{"formula": "baddeleyite-type HfO2", "case": "La–Nb defect pair (La_Hf–Nb_Hf), most stable configuration of each charge state", "xc": "DFT (r2SCAN)", "remark": "the supercell may bias an open shell's anisotropy; not checked against measurements", "change in formation energy per unit tensile biaxial strain in the (001) plane for charge state -1 with the Fermi level at the valence band maximum [meV/%]": -266, "formation energy strain slope, uniaxial tension ∥ [100], q = -1, EF − E_VBM = 0 [meV/%]": -117}